Simulation summary

compound & system & functional & remark & result \\
\hline
Al(dmap)Cl2 adsorbed on Al-terminated θ-CuAl2(001) & dmap: 1-dimethylamino-2-propoxide & optB88-vdW//rev-vdW-DF2 & the same calculation in rev-vdW-DF2 missed its lab check on binding energies & harmonic Gibbs free energy of adsorption at 10 Pa and 200 °C -0.56 eV; harmonic Gibbs free energy of adsorption at 10 Pa and 300 °C -0.28 eV; harmonic Gibbs free energy of adsorption at 10 Pa and 400 °C 0.00 eV \\
clean, 2×1-reconstructed (001) face of silicon & band of the symmetric B-H stretch of BH2 bonded to two Ge (one mode per cell) at the reacting site after the step BH3(g) → BH2* + H* (at the two atoms of one dimer (bare Ge and bare Ge)), 2.4 nm² per periodic cell & r2SCAN+rVV10 & the product may have lower forms & average length of the stretching bonds 1.198 Å; Cartesian interatomic force constant along the bond 21.3 eV/Å² \\
CH2C(C)O adsorbed on Pt(111) & - & rev-vdW-DF2 & - & sum of net atomic Bader charges over the adsorbate -0.24 e; adsorbate-induced work function change, one adsorbate per 1.29 nm² 0.17 eV; top harmonic vibrational frequency of the adsorbed species 3009 cm-1 \\
Cu2O(100) with 5.6 bridging OH per nm² (a model of copper's native oxide) & HfI4 adsorbed, 1.43 nm² cell & r2SCAN+rVV10 & includes a rearrangement of the surface & Δμ_z of the cell on adsorption, with z along the outward normal and positive meaning positive end outward -0.67 e Å; zero-point energy correction to the adsorption energy -0.01 eV; harmonic entropy change of adsorption, ΔS_ads(250 °C, 1 bar) -194 J/(mol K) \\